First-principles data

amorphous SiO2 film surface with an areal OH density of 4.1/nm², reaction O-H* + AlMe3 → O-AlMe2* + CH4 (AlMe3 = trimethylaluminium) at a full inhibitor layer of acetic acid (bound by AcOH + OH* → C2H3O2* + H2O; 3.4 per nm²), less one molecule per cell,, lateral cell area 1.45 nm², under 10 Pa of gas by transition-state theory on HSE06-D3(BJ)//r2SCAN+rVV10 (remark: not checked against measurements; one patch of a glass that a learned potential made; the slab has a lower form; with estimated vibrations) -> log10 of the net rate per site in s⁻¹ at 150 °C, ignoring competing reactions 4.1, log10 of the net rate per site in s⁻¹ at 250 °C, ignoring competing reactions 3.3, log10 of the net rate per site in s⁻¹ at 350 °C, ignoring competing reactions 2.6
amorphous Si3N4 with 4.3 NH2 and 4.3 NH per nm², reaction N-H* + SiMe2(tBu)(NMe2) → N-SiMe2(tBu)* + HNMe2 (SiMe2(tBu)(NMe2) = (tert-butyl)(dimethylamino)dimethylsilane), 1.16 nm² cell, gas at 10 Pa by transition-state theory on ωB97M-V//r2SCAN+rVV10 (remark: r2SCAN+rVV10 missed its lab check on sticking probabilities; its edge-sharing tetrahedra may be unusually reactive; one patch of a glass that a learned potential made; the slab has a lower form) -> log10 of the net rate per site in s⁻¹ at 150 °C, ignoring competing reactions -14.2, log10 of the net rate per site in s⁻¹ at 250 °C, ignoring competing reactions -12.1, log10 of the net rate per site in s⁻¹ at 350 °C, ignoring competing reactions -10.7, log10 of the net rate per site in s⁻¹ at 450 °C, ignoring competing reactions -9.7
W (110), bare, reaction MoCp2H2 → C10H11Mo* + H* (by C-H scission; MoCp2H2 = bis(cyclopentadienyl)dihydridomolybdenum) at a full inhibitor layer of (dimethylamino)trimethylsilane (bound by SiMe3(NMe2) → SiC5H14N* + ½ H2; 2.0 per nm²), lateral cell area 1.48 nm², under 10 Pa of gas by transition-state theory on r2SCAN+rVV10 (remark: not checked against measurements; from a constrained structure, not a true saddle; other bonds change too; the inhibitors move aside, over an unknown barrier; the top may be a constrained point on the way into the layer; with estimated vibrations) -> log10 of the net rate per site in s⁻¹ at 150 °C, ignoring competing reactions -16.1, log10 of the net rate per site in s⁻¹ at 250 °C, ignoring competing reactions -13.2, log10 of the net rate per site in s⁻¹ at 350 °C, ignoring competing reactions -11.2
Ru (0001), bare, reaction Ru(tmm)(CO)3 → C7H5O3Ru* + H* (by C-H scission; Ru(tmm)(CO)3 = tricarbonyl(trimethylenemethane)ruthenium) at a full inhibitor layer of HCOOH (bound by HCOOH → CHO2* + ½ H2; 7.6 per nm²), less one molecule per cell,, lateral cell area 1.57 nm², under 10 Pa of gas by transition-state theory on optB88-vdW//r2SCAN+rVV10 (remark: not checked against measurements; an unconfirmed saddle; assumes that the H is carried off; the inhibitors move aside, over an unknown barrier; with estimated vibrations) -> log10 of the net rate per site in s⁻¹ at 150 °C, ignoring competing reactions -13.9, log10 of the net rate per site in s⁻¹ at 250 °C, ignoring competing reactions -11.5, log10 of the net rate per site in s⁻¹ at 350 °C, ignoring competing reactions -9.8